r²SCAN run on Si2N2O (Cmc21), Fe on Si's site, net spin 3 μB at charge +1 and 4 μB at charge 0 (remark: the spin is unsure; such values missed their lab check) finished: 1D effective phonon energy ħΩ, charge +1, +1/0 CCD = 47 meV, ΔE_rel at q = 0, initial geometry q = +1 = 0.72 eV, dimensionless Huang–Rhys coupling constant S for the defect relaxing in charge state 0 from its charge +1 geometry = 11, 1D effective phonon energy ħΩ, charge 0, +1/0 CCD = 53 meV, spectral width of the emission at T = 0 K (e⁻ capture, initial q = +1) = 0.58 eV
HSE06 run on diamond cubic Si (Fd-3m), In on Si's site next to interstitial O, net spin 1 μB at charge 0 and 0 μB at charge -1 (remark: the pair isn't bound at some charges; one vibration describes it poorly; such values missed their lab check) finished: 1D effective phonon energy ħΩ, charge 0, 0/-1 CCD = 22 meV, dimensionless Huang–Rhys coupling constant S for the defect relaxing in charge state -1 from its charge 0 geometry = 14, 1D effective phonon energy ħΩ, charge -1, 0/-1 CCD = 25 meV, spectral width of the emission at T = 0 K (e⁻ capture, initial q = 0) = 0.08 eV